Simulation summary

RPBE run on Al self-interstitial migration along the CsCl-type RhAl Σ3[1-10](112) STGB (remark: not checked against measurements) finished: ΔE_seg (reference: same defect in bulk RhAl, negative = segregation favored) = -2.84 eV